Task: estimate the PBEsol result for alpha-WB (remark: not checked against measurements).
Answer: (ħω_p,a)² 38.3 eV² and square of the intraband plasma energy along the c axis 23.8 eV²